Calculated properties

Calculations on Ru4PtNi (space group #8) (Cm order with 50% unlike pairs) with optPBE-vdW (remark: doubtful: it includes the strain energy of another functional's geometry) yield a formation energy of 0.1 eV/atom.